{"compound": "Ni2WSe4", "space_group": "I-42m", "method": "r2SCAN+rVV10", "Ni-projected mean phonon frequency [cm^-1]": 173, "W-projected mean phonon frequency [cm^-1]": 158, "Se-projected mean phonon frequency [cm^-1]": 160}
{"compound": "AgZnVO4", "space_group": "I-4", "method": "r²SCAN", "remark": "signs depend on the cell's orientation", "electronic contribution to the Pockels coefficient r13 [pm/V]": -1.16, "electronic contribution to the Pockels coefficient r41 [pm/V]": 1.89, "electronic contribution to the Pockels coefficient r63 [pm/V]": 2.08, "electronic contribution to the Pockels coefficient r51 [pm/V]": -1.05}
{"compound": "In(TeO3)F", "space_group": "P21/c", "system": "CB electrons", "method": "r2SCAN + spin-orbit coupling", "peak relaxation-time-normalized power factor at 300 K [×10¹⁰ W/(m K² s)]": 9.5, "peak relaxation-time-normalized power factor at 600 K [×10¹⁰ W/(m K² s)]": 21, "peak relaxation-time-normalized power factor at 900 K [×10¹⁰ W/(m K² s)]": 30}
{"compound": "Sr6CdHf(BO3)6", "space_group": "R-3", "system": "T/K = 300", "method": "r²SCAN", "κ_L ∥ a (within one 100 nm grain) [W/(m K)]": 1.2, "lattice thermal conductivity along the b axis within a single 100 nm grain [W/(m K)]": 1.2, "single-grain lattice thermal conductivity κ_l (c axis, 100 nm grain) [W/(m K)]": 1.5}
{"compound": "CsTbZnSe3", "space_group": "Cmcm", "system": "T/K = 300", "method": "r2SCAN+rVV10", "κ_lat [W/(m K)]": 1.5, "κ_lat without phonon-isotope scattering [W/(m K)]": 1.5, "κ_lat (grain size 100 nm) [W/(m K)]": 1.2, "phonon thermal diffusivity D_ph [mm²/s]": 1.1, "isochoric heat capacity Cv [MJ/(m³ K)]": 1.35, "heat-capacity-weighted anharmonic linewidth (% of frequency)": 1.9}
{"compound": "CaNbO4", "space_group": "P-1", "system": "holes", "method": "r2SCAN + spin-orbit coupling", "remark": "The holes are so heavy that they may hop rather than move in bands, which the calculation assumes", "Seebeck coefficient α for a doping density of 1e+18/cm³ at 600 K [uV/K]": 793, "Seebeck coefficient α for a doping density of 1e+19/cm³ at 600 K [uV/K]": 595, "Seebeck coefficient α for a doping density of 1e+20/cm³ at 600 K [uV/K]": 396, "Seebeck coefficient α for a doping density of 1e+21/cm³ at 600 K [uV/K]": 192}
{"compound": "V5Ge3B", "space_group": "P63/mcm", "method": "r²SCAN", "ω_max [cm^-1]": 631, "phonon band center [cm^-1]": 269, "Debye temp. (from avg. phonon frequency) [K]": 516, "width of the largest phonon bandgap [cm^-1]": 160, "zero-point energy [meV per atom]": 50.0, "specific heat c_v at 298 K [J g⁻¹ K⁻¹]": 0.398}
{"compound": "Ni2(O3)(SO4)", "space_group": "Pmn21", "method": "r2SCAN+U and HSE06", "centre of the most intense infrared absorption band [cm^-1]": 1131, "integrated intensity of the strongest infrared absorption band [km/mol]": 1106, "summed IR intensity ΣI_IR [km/mol]": 5030, "ω_LO,max [cm^-1]": 1224}
{"compound": "lithium cyanamide (Li2CN2)", "space_group": "I4/mmm", "system": "CB electrons", "method": "HSE06 + spin-orbit coupling", "Seebeck coefficient α for a doping density of 1e+18/cm³ at 900 K [uV/K]": -631, "Seebeck coefficient α for a doping density of 1e+19/cm³ at 900 K [uV/K]": -433, "Seebeck coefficient α for a doping density of 1e+20/cm³ at 900 K [uV/K]": -242, "Seebeck coefficient α for a doping density of 1e+21/cm³ at 900 K [uV/K]": -91}
{"compound": "RhAuZn2", "space_group": "P4/mmm", "method": "PBEsol + spin-orbit coupling", "energy below which phonons contribute half of the electrical resistivity at 77 K [meV]": 12}
{"compound": "PtSnSe4", "space_group": "P2/m", "method": "r2SCAN + spin-orbit coupling", "remark": "The undoped crystal's own electrons and holes change the coefficient by 10 μV/K or more up to 10¹⁸ per cm³ at 600 K and up to 10¹⁹ at 900 K, and the second set's often at heavier doping and lower temperature too. Those values hang on the gap, and on giving electrons and holes the same relaxation time. r2SCAN usually makes a gap too narrow. HSE06 gives these bands a gap of 0.86 eV", "intrinsic Seebeck coefficient along the least conductive principal axis at 300 K [uV/K]": -279, "intrinsic Seebeck coefficient along the least conductive principal axis at 600 K [uV/K]": -55, "intrinsic Seebeck coefficient along the least conductive principal axis at 900 K [uV/K]": 7}
{"compound": "LuFeO3 orthoferrite", "system": "T/K = 600", "method": "r2SCAN+U", "frequency at 50% cumulative lattice thermal conductivity [cm^-1]": 59, "frequency at 90% cumulative lattice thermal conductivity [cm^-1]": 293}